methylated amorphous SiO2 (a model of SiOCH), with 2.8 Si-CH3 and 1.4 OH per nm², reaction [C3H8Si]H* + RuO4 → [C3H8Si]ORuO2(OH)* at a full inhibitor layer of (dimethylamino)trimethylsilane (bound by SiMe3(NMe2) + H* → SiC3H9* + C2H7N; 0.7 per nm²), 1.45 nm² cell | HSE06-D3(BJ)//r²SCAN+rVV10 (remark: not checked against measurements; an unconfirmed saddle; one patch of a glass that a learned potential made; the slab may have a lower form) | TS energy relative to separated reactants 0.67 eV | activation barrier relative to the adsorbed state 1.36 eV